copper (Cu) [#225], ordered alloy with Ag on 1 of 16 Cu sites, charge-neutral Cu15Ag supercell (Im-3m) under uniaxial tensile stress along [110] by r²SCAN => strain energy (at 8.8% tensile strain) 21.8 meV/atom, strain energy (at 10% tensile strain) 25.4 meV/atom
rutile TiO2 [P42/mnm], Os on Ti's site, net spin 0 μB at charge +4 and 1 μB at charge +3 by r²SCAN (remark: an unsure charge correction; depends on the cell's size; this method missed its lab check) => transition level above valence band (+4/+3) 0.35 eV, transition level below conduction band (+4/+3) 1.86 eV
gaseous AuBr3, name: gold tribromide by binary-encounter-Bethe (BEB) theory on G0W0 levels//ωB97X-D3(BJ) (remark: not checked against measurements) => electron-impact ionization rate coefficient (Maxwellian electrons, kT = 2 eV) 5.8e-16 m³/s, electron-impact ionization rate coefficient (Maxwellian electrons, kT = 3 eV) 4.8e-15 m³/s, electron-impact ionization rate coefficient (Maxwellian electrons, kT = 5 eV) 3e-14 m³/s, electron-impact ionization rate coefficient (Maxwellian electrons, kT = 10 eV) 1.4e-13 m³/s
pristine (001) facet of monoclinic-phase ZrO2, ordered monolayer of the sulfonic acid C10H5F17O3S (R-SO3H → RSO3* + H*, R = 1H,1H,2H,2H-perfluorodecyl, H* on a surface anion), molecular coverage 2.48 nm⁻², 2 per periodic cell by rev-vdW-DF2 (remark: includes a rearrangement of the surface) => number of gauche bonds in the tails 0 per cell, mean number of bonds to the surface 2 per molecule, mean bond length from the molecule's O to the surface's Zr 2.25 Å
a-SiO2 (4.1 OH/nm²), band of the rock of CH2 bonded to C and N (mixed with the rock of CH3 bonded to C; one mode per cell) at the reacting site before the step (O)2Hf(NEtMe)2* + H2O → (O)2Hf(NEtMe)(OH)* + HNEtMe (earlier: Hf(NEtMe)4 binds at O-H and loses NEtMe as HNEtMe, then the grafted group loses NEtMe as HNEtMe to another O-H), 1.5 nm² supercell by rev-vdW-DF2 (remark: such values missed their lab check in r2SCAN+rVV10; one small patch, and a learned potential made the glass) => harmonic wavenumber 775 cm-1
h-boron nitride, Al–Be defect pair (Al_B–Be_B), at the measured lattice, charge 0, spin 1/2, about C1 symmetry, nucleus: Al with 4 N at 1.75 to 2.03 Å, part of the defect, 1.79 Å from the atom with the most spin by PBEsol on HSE06 geometries => net spin on the atom (in its Voronoi cell) 0.009 electrons
gas-phase conversion of MoH(O)2Br to MoH2(O)2 via protonolysis by H2 with release of HBr by r2SCAN-D4//ωB97X-D3(BJ) (remark: the same calculation in ωB97M-V missed its lab check on transition metals' reaction enthalpies) => reaction enthalpy at 298 K 153.9 kJ/mol
zinc-blende ZnS, Cl substitutional on S (Cl_S), charge +1, atom: S with 4 Zn at 2.29 to 2.36 Å, 3.8 Å from the defect by HSE06 ΔSCF on r2SCAN geometries (remark: such values missed their lab check, which had only other elements) => core-level S 2p binding-energy shift (relative to the perfect crystal) 0.46 eV
initially bare TiN(100), then modified (N replaced by 3 Cl: 2.8 per nm²), recoil ejection of N from the surface, kick along the outward normal to the N atom, which has 4 N-Ti bonds to the surface and lies 2.65 Å below the highest atom, 0.71 nm² cell at 0 K by r2SCAN+rVV10 on r2SCAN geometries (remark: not checked against measurements) => frozen-atom removal energy (to take neutral N far away with every atom frozen) 8.36 eV
transition state of the gas-phase abstraction Mo((CH3)3CN)2Cl2 + H → Mo(CH3C(CH2)(CH3)N)((CH3)3CN)Cl2 + H2, doublet-state reaction by ωB97X-D3(BJ) => C-H distance (breaking bond) 1.41 Å, C-H Mayer bond order (breaking bond) 0.42, H-H distance (forming bond) 0.92 Å, H-H Mayer bond order (forming bond) 0.57
H-capped Si(110) (one H per first-layer Si) functionalized with 9.6 F per nm² by displacement of H, recoil ejection of F from the surface, F atom 0.05 Å below the topmost atom, with 1 F-Si bond to the surface, recoil along the outward surface normal, 1.25 nm² cell, 0 K by r2SCAN molecular dynamics (remark: this method missed its lab check on differences between elements' cohesive energies; from the kinematics of one elastic head-on hit from behind, so not a sputtering threshold) => minimum He ion energy to give the threshold recoil 12.3 eV, minimum Ne ion energy to give the threshold recoil 7.06 eV, minimum Ar ion energy to give the threshold recoil 8.07 eV, minimum Kr ion energy to give the threshold recoil 11.7 eV, minimum Xe ion energy to give the threshold recoil 16.0 eV, minimum electron energy to give the threshold recoil 57.8 keV
AbC BcA-stacked parallel CdCl2 bilayer, stacking order: bottom → top, anions: uppercase by LDA (remark: not checked against measurements) => valence band maximum relative to the vacuum above -7.962 eV, conduction band minimum relative to the vacuum above -4.254 eV
Rh(111) (clean surface), ordered monolayer of the phosphonic acid C11H23O3P (R-PO(OH)2 → RPO3H* + ½ H2, R = undec-10-enyl), molecular coverage 3.22 nm⁻², 1 per periodic cell by rev-vdW-DF2 (remark: not checked against measurements) => reaction energy per molecule (from the uncoated surface and the gas, negative if favourable) -2.28 eV, reaction energy per area (from the uncoated surface and the gas, negative if favourable) -7.3 eV/nm², work function of the uncoated surface 5.46 eV
aluminium nitride (AlN), Be–Si defect pair (Be_Al–Si_Al), charge +1, spin 1/2, about Cs symmetry, nucleus: N with 4 Al at 1.89 to 1.90 Å, 2.89 Å from the atom with the most spin, mean of 2 alike by DD-PBE0 on HSE06 geometries => isotropic ¹⁴N hyperfine coupling a 3.44 MHz, axial ¹⁴N hyperfine coupling b (A∥ = a + 2b) 2.49 MHz, quadrupole coupling eQVzz/h of ¹⁴N 0.21 MHz, net spin on the atom (in its Voronoi cell) 0.043 electrons
the aqueous cleavage of the Si-O bond of Si(OH)3-OC(O)CH3 (a cluster model of deposited SiO2) by OH⁻, 3 further explicit waters, etchant at 1 mol/L, associative path by ωB97M-V/SMD//B3LYP-D4 (remark: this method missed its lab check; the change with temperature is unreliable) => Gibbs energy barrier at 80 °C (largest rise from the reactants or any minimum reached first) 52.3 kJ/mol, log10 of the Eyring rate per bond in s⁻¹ (80 °C, 1 mol/L of etchant) 5.1
a-Ga-Zn-O (cation ratio Ga:Zn = 2:1), O atom (of a hydroxyl; neighbours Ga at 1.88 Å (which has 4 O), Zn at 2.02 Å (4 O); H at 0.980 Å; 0.98 Å from the defect) at interstitial H (charge +1; as a hydroxyl; nearest metals Ga at 2.4 Å, Zn at 2.4 Å, Ga at 2.6 Å, Ga at 3.1 Å and Ga at 3.3 Å) by r2SCAN with a full core hole (remark: such values missed their lab check; a learned potential made the glass) => shift of the onset of the O K-edge absorption (relative to the same atom without the defect) 2.14 eV, shift of the centroid of the O K-edge absorption (relative to the same atom without the defect) 0.87 eV